tetragonal molybdenum disilicide (MoSi2) (space group No. 139), Sn incorporated on the Si sublattice by DFT-r2SCAN (remark: not checked against measurements) -> formation energy relative to the most stable Sn site in the extreme Mo-rich limit, where a native defect has zero formation energy 0.00 eV, formation energy relative to the most stable Sn site in the extreme Si-rich limit, where a native defect has zero formation energy 0.90 eV, defect formation energy relative to the lowest-energy Sn site, with chemical potentials halfway between their extremes 0.00 eV
cubic cobalt disilicide (CoSi2) (space group No. 225), Sn incorporated on the Co sublattice by RPBE (remark: not checked against measurements) -> formation energy relative to the most stable Sn site in the extreme Co-rich limit, where a native defect has zero formation energy 1.78 eV, formation energy relative to the most stable Sn site in the extreme Si-rich limit, where a native defect has zero formation energy 0.42 eV, defect formation energy relative to the lowest-energy Sn site, with chemical potentials halfway between their extremes 1.10 eV